Crystal & Space group & System & Method & Isomeric shift of ruthenium referred to Ru metal [mm/s] & Nuclear quadrupole coupling constant of ruthenium [mm/s] & zz component of the Ru electric-field-gradient tensor in its principal axis system [×10²¹ V/m²] & Ru-site field-gradient asymmetry parameter \\
\hline
Ba3MgRu2O9 & P63/mmc & Ru-99 Moessbauer spectrometry & r2SCAN meta-GGA & 0.04 & -0.06 & -0.76 & 0.00 \\
Sr2Co3RuGe4 & P-4m2 & 99Ru Mössbauer spectrum & r2SCAN meta-GGA & -0.38 & 0.25 & 3.19 & 0.07 \\
K3RuH7 & Fmm2 & Ru-99 Moessbauer spectrometry & r2SCAN meta-GGA & -0.12 & -0.74 & -9.60 & 0.07 \\
Na4Ru(NO2)6·H2O & C2/c & 99Ru Mössbauer spectrum & r2SCAN meta-GGA & -0.39 & 0.24 & 3.07 & 0.30 \\
Cs2KRuF6 & Fm-3m & Ru-99 Moessbauer spectrometry & r2SCAN meta-GGA & -0.76 & -1.86 & -24.0 & 0.00 \\
YNiRuSi2 & I-4m2 & 99Ru Mössbauer spectrum & r2SCAN meta-GGA & -0.23 & -0.30 & -3.84 & 0.00 \\
Y2RuSi & P21/m & 99Ru Mössbauer spectrum & r2SCAN meta-GGA & -0.02 & -0.79 & -10.2 & 0.65 \\
Y4Ru2Au & R-3m & Ru-99 Moessbauer spectrometry & r2SCAN meta-GGA & 0.16 & 0.03 & 0.42 & 0.00 \\